{"formula": "Ni2Nb2SiGe", "sg": "Imma", "xc": "MACE-MPA-0 (machine-learned potential)", "shear modulus (VRH average) [GPa]": 82.58, "polycrystalline Young's modulus (Hill) [GPa]": 216.9, "ω_max(Γ) of the simulation cell [cm⁻¹]": 389.4, "NbNiSi–NbNiGe mixing energy (P4/nmm endmembers as reference) [meV/atom]": 2.920, "Poisson's ratio from the Hill-averaged bulk and shear moduli": 0.314, "longitudinal wave velocity of the polycrystalline aggregate [km/s]": 6.209}